Computed values

Formula  Case  Functional  Remark  e²qQ/h of ⁴⁷Ti [MHz]
rutile (titanium(IV) oxide)  H interstitial defect complexed with a H interstitial defect (H<sub>i</sub>–H<sub>i</sub>), charge 0, spin 1, about C1 symmetry, nucleus: Ti with 6 O at 1.99 to 2.04 Å, 5.46 Å from the atom with the most spin  r2SCAN on HSE06 geometries  not checked against measurements  12.9